At the HSE level, the CrPdP(10-10) surface (P-62m, hexagonal) (16.4 Å thick layer) shows a workfunction of 4.39 eV. At the r²SCAN level, MgSc2In (C2/m, monoclinic) shows a θ_D^el of 367.2 K. According to HSE, a Mn-for-Cr substitution in Ta2CrB2 (P4/mbm, tetragonal) (site fraction 1/6) has a substitution energy E_sub of 0.60 eV. At the r²SCAN-L level, SnZnSeTe (P63mc, hexagonal) shows a hole effective mass (harmonic mean over directions) of 0.276 m_e. According to DFT-LDA, a two-dimensional (2D) nanosheet of PdF4 (Cmce, orthorhombic) (3 layers thick) has a theoretical band gap of 0.00 eV. According to r²SCAN, a neutral Cu-on-Zr antisite in ZrTiCu2Si4 (P4mm, tetragonal) (cell size N_atoms = 32) has an average nearest-neighbor outward relaxation at the defect site of 0.004 Å and a maximum atomic displacement in the host lattice of 0.078 Å. According to GGA-PBEsol, Sc5As4Se (I4/m, tetragonal) has an average DOS within approximately ±0.4 eV of the Fermi level of 0.264 states/eV per atom. According to TM, HgZn3STe3 (P3m1, trigonal) has a theoretical energy gap between occupied and unoccupied states of 0.000 eV.